* uncovered (111) face of iridium, Cl atom (in Cl2Si; bonded to Si) of reacted Si2Cl6 (split into Cl2Si (on Ir), Cl3Si (on Ir) and Cl (on Ir)), surface concentration Γ = 0.98 nm⁻²: RPBE ΔSCF on r2SCAN+rVV10 geometries (remark: its lab check passed, but had no case like this; other products may be lower) chlorine 2p3/2 electron binding energy below the Fermi level after calibration against a single experimental peak 198.85 eV
* WOCl(ads) → WCl(ads) + O(ads) on Si-terminated tetragonal WSi2(112): rev-vdW-DF2 (remark: this method puts whole depositions too far uphill; the surface itself rearranges) reaction energy relative to isolated adsorbed species, without coadsorbate interactions 0.04 eV